Computed values

WZnO₄, slab cut parallel to the (001) plane, thickness ≈ 8 Å, indexed as {101} in the underlying tetragonal cell, Se substituted for the outermost O
functional: HSE12
ionization energy: 6.48 eV

MoTe₂ (P6̄m2, #187), two-dimensional crystal, layer number N = 1
functional: HISS
ionization energy: 5.29 eV
measured: MoTe2 (P63/mmc): ionisation energy 4.9 eV ((0001) face, photoemission)

Bi2SbGaTe6 (Pm), sheet, 2 layers
functional: MS-B86bl
ionization energy: 4.87 eV

GaIn₃Se₃S (Pmc2₁, #26), two-dimensional crystal, 2 monolayers
functional: HSE06+D3
remark: doubtful
ionization energy: 6.32 eV

In₄RbI₅, slab cut parallel to the (100) plane, ~11 Å thick ({310} of the parent cubic lattice)
functional: LDA
ionization energy: 4.73 eV

Mg₂SrF₆(112̄0) (P3̄1m, #162), 10.5-Å-thick slab
functional: GAM
ionization energy: 8.29 eV

ZnHg₃CdTe₅(112̄0) (R3m, #160), 4.5-Å-thick slab
functional: LDA
ionization energy: 5.36 eV

GaS (C2/m, #12), two-dimensional crystal, layer number N = 1
functional: rVV10
ionization energy: 6.18 eV
measured: GaS (P63/mmc): ionisation energy 6.5 eV

In2Ga2BAs5 (R3m), (11-20) surface, 4.0 Å film
functional: GGA-PBEsol
ionization energy: 5.30 eV

RhTiAs, slab cut parallel to the (110) plane, around 8 Å in thickness, indices relative to the ordered structure's axes
functional: LDA
ionization energy: 4.49 eV

Mg₂C₃(010) (C2/m, #12), 14.0-Å-thick slab
functional: GGA-PBEsol
ionization energy: 4.26 eV

HfTeHI (R3m), sheet, 1 layer
functional: r2SCAN+D3(BJ)
remark: doubtful
ionization energy: 4.46 eV